DFT results

Q: What does revTPSS give for trigonal Hf2Ti3N4 [P-3m1]?
A: The mass per unit volume is 8.99 g/cm3 and the density of states at the Fermi level is 0.42 per eV per atom.

Task: estimate the r2SCAN result for YCu5Al7 [Imm2].
Answer: mass per unit volume 5.21 g/cm3, E_hull (compound itself excluded from the hull) -13 meV per atom, crystal binding energy relative to isolated atoms 4.13 eV atom⁻¹ and density of states at the Fermi level 0.23 per eV per atom

Task: estimate the r2SCAN result for orthorhombic KGe3As3 [Pnma].
Answer: mass per unit volume 4.24 g/cm3, E_hull (compound itself excluded from the hull) 18 meV per atom and crystal binding energy relative to isolated atoms 3.27 eV atom⁻¹

Q: What does r2SCAN+D4 give for rhombohedral Sb4Se3 [R-3m]?
A: The mass per unit volume is 5.98 g/cm3, the E_hull (compound itself excluded from the hull) is 24 meV per atom and the density of states at the Fermi level is 0.07 per eV per atom.